Computed values

According to PBEsol, the rutile O2Ti(100) surface in P42/mnm (13.8 Å thick layer) has a nearest-neighbor distance averaged over all atoms of 1.870 Å, a vertical distance between the film's topmost and bottommost nuclei of 13.42 Å and a minimum interatomic distance of 1.830 Å.